First-principles data

When bismuth sulfobromide [Pmmn, no. 59] is calculated with HSE06+D3, the magnetic moment is 0.00 μB/atom.

When Co2NiO6Te [R3, no. 146] is calculated with r2SCAN+U, the computed least direct gap is 1.96 eV.

When AlBa2Si3 [Imm2, no. 44] is calculated with optB86b-vdW, the density is 4.13 g/cm³ and the states at Fermi level is 0.48 per eV per atom.

We ran r2SCAN+rVV10 on ordered Sr0.75Ca0.25Br2 [Pm-3m, no. 221] and found that its magnetic moment is 0.00 μB/atom.